1. K3PdH5 (P4/mbm): DFT-r2SCAN magnetic moment 0.00 μB per atom
2. K2PtI2F2 (Immm): DFT-r2SCAN magnetic moment 0.00 μB per atom
3. Li3Pt (Pm-3m): DFT-r2SCAN magnetic moment 0.00 μB per atom
4. Cs2BeCoO4 (F-43m): DFT-r2SCAN magnetic moment 0.00 μB per atom
5. CdTiO3 (Pmc21): DFT-r2SCAN magnetic moment 0.00 μB per atom
6. Ba3Ru2Nb2O12 (P4/mmm): DFT-r2SCAN magnetic moment 0.22 μB per atom
7. Tl3TaS4 (I-43m): vdW-DF-cx magnetic moment 0.00 μB per atom
8. NiHfWO6 (P42nm): r²SCAN+U (remark: the magnetic order is undecided) magnetic moment 0.22 μB per atom
9. ScIrZn2 (Fm-3m): DFT-r2SCAN magnetic moment 0.00 μB per atom
10. YTh6Au3 (P63mc): DFT-r2SCAN magnetic moment 0.00 μB per atom
11. MgZn2W3O12 (R3m): DFT-PBE magnetic moment 0.00 μB per atom
12. La2C2Sb (C2/m): DFT-r2SCAN magnetic moment 0.00 μB per atom